Computed values

At the r2SCAN + SOC level, holes in spinel silver molybdate shows a Seebeck coefficient (1e+18 cm⁻³ doping, 600 K) of 810 μV/K, a Seebeck coefficient (1e+19 cm⁻³ doping, 600 K) of 612 μV/K, a Seebeck coefficient (1e+20 cm⁻³ doping, 600 K) of 415 μV/K and a Seebeck coefficient (1e+21 cm⁻³ doping, 600 K) of 231 μV/K.
According to r2SCAN + SOC, free carriers (electrons) in luneburgite Mg₃[BPO₄(OH)₃]₂·6H₂O has a Seebeck coefficient (1e+18 cm⁻³ doping, 600 K) of -500 μV/K, a Seebeck coefficient (1e+19 cm⁻³ doping, 600 K) of -304 μV/K and a Seebeck coefficient (1e+20 cm⁻³ doping, 600 K) of -128 μV/K.